| Compound | Space group | Theory | Remark | CBM effective mass [m0] |
|---|---|---|---|---|
| cuprous aluminum tetrabromide | I-4 | LDA | - | 0.29 |
| Mg₂YNbO₆ | R3 | r²SCAN+D3(BJ) | doubtful | 2.14 |